With AM05, we obtain for CoF$_2$Hg (space group R$\bar{3}$m, #166) (two-up, two-down spin sequence) a calculated band gap E$_g$ of 0.00 eV.
Calculations on BiCdSSe (space group R3m, #160) with PET-OMat-S (machine-learned potential) yield a formation energy of -0.31 eV per atom.